the gas-phase dissociation Hf(MeCp)Me → Hf(MeCp) + CH3 / B2GP-PLYP-D3(BJ)//ωB97X-D3(BJ) (remark: not checked against measurements; spin-contaminated) / bond strength (BDE, 0 K) 3.08 eV
COS on the 0.25 ML hcp-O (2×2) precovered Ru(0001) surface, adsorbed as the whole molecule, 0.99 per square nanometre / r2SCAN+rVV10 (remark: not checked against measurements; partly dissociated, with a bond stretched by over 18%; at best metastable, as a reacted form is lower in r2SCAN+rVV10) / adsorption energy, defined as E(adsorbate/surface) − E(surface) − E(free adsorbate) -1.88 eV